Calculated properties

free-standing (101) slab of polar orthorhombic (Pca21) HfO2 with 8 cation layers, slab at +3% equibiaxial strain, polar axis along [001], coverage of 1 OH⁻ (positive face) and 1 H⁺ (negative face) per 39 Å² by r2SCAN+rVV10 (remark: not checked against measurements; sensitive to the arrangement of H; the k-mesh can miss a band edge) => electron affinity (EA) based on the bulk conduction band edge, on the face with positive polarisation charge 2.84 eV, bulk-referenced electron affinity (negative polarization face) 1.08 eV
reaction O2* → 2 O* on Mo/N-terminated β-Mo2N(001) by harmonic transition-state theory on rev-vdW-DF2 (remark: this method missed its lab check on barriers; it probably has a faster way to split; no saddle, as the path falls straight to the products; a reactant or product has no intact minimum) => base-10 logarithm of the per-site reverse rate constant in s⁻¹ at 300 °C and unit coverages -19.4
zinc-blende gallium phosphide, H-on-P substitution (HP), charge state 0, optimized geometry with off-center H, similar to an interstitial-vacancy complex by PBEsol => smallest eigenvalue of the on-site force-constant matrix of H 1.5 eV/Å², middle eigenvalue of the on-site force-constant matrix of H 1.9 eV/Å², largest eigenvalue of the on-site force-constant matrix of H 3.2 eV/Å²
surface reaction N2H4(ads) → 2 NH2(ads) on Ru(0001) with NH preadsorbed at a coverage of 9.8 nm⁻², supercell area of 1.02 nm² by harmonic transition-state theory on optB88-vdW//rev-vdW-DF2 (remark: the same calculation in rev-vdW-DF2 missed its lab check on clean surfaces' barriers; the barrier may be too high, as the path starts above the reactants' lowest state; the layer rearranges into a higher form than its reference, and a lower one may exist; any barrier to entering the layer is left out) => log10 γ (reaction probability per gas-phase collision with the surface, no blocking by the layer, 300 °C) -2.3
CH2CHCH(ads) on Ni(111) by r2SCAN+rVV10//rev-vdW-DF2 (remark: the same calculation in rev-vdW-DF2 missed its lab check) => formation energy w.r.t. CH4(g) + H2(g) 2.77 eV
Ga2O3 (amorphous), O atom (bonded to 3 Ga; 2.44 Å from the defect) at interstitial H (charge -1; as a hydroxyl; nearest metals Ga at 2.5 Å, Ga at 2.6 Å, Ga at 2.6 Å, Ga at 2.7 Å and Ga at 3.0 Å) by r²SCAN (remark: such values missed their lab check; a learned potential made the glass; metals trap two of the electrons, and in HSE06 such forms are almost never as stable as charge +1) => ¹⁷O NMR quadrupolar coupling parameter C_Q 4.80 MHz, ηQ 0.87
HF2⁻ attack on Si(OH)2F-OH in aqueous solution with Si–O bond cleavage, extra explicit waters: 3, etchant: 1 M, mechanism: associative by ωB97M-V/SMD//B3LYP-D4 (remark: this method missed its lab check) => electronic energy ΔE of the prereaction complex referenced to the free reactants -64.0 kJ mol⁻¹, electronic energy of the first transition state (Si–F bond formation with hydrogen transfer) with respect to the isolated reactants -37.6 kJ mol⁻¹, first-intermediate (adduct) electronic energy relative to the free reactants -70.5 kJ mol⁻¹, electronic energy change from the isolated reactants to transition state 2 (2 transfers of hydrogen) -36.8 kJ mol⁻¹, ΔEel(separated reactants → adduct IM2) -58.9 kJ mol⁻¹, ΔE(TS3, Si–O cleavage) relative to isolated reactants -51.2 kJ mol⁻¹
2H-tungsten diselenide, Zr-on-W substitution (ZrW) by HSE06 => no-phonon line energy for electron trapping by the defect in charge state -1 0.77 eV, relaxation energy E_rel (electron capture, initial charge -1) 0.02 eV, PL peak position for radiative electron capture by the -1 charge state 0.75 eV, emission bandwidth at 300 K for electron capture by a center of charge -1 0.07 eV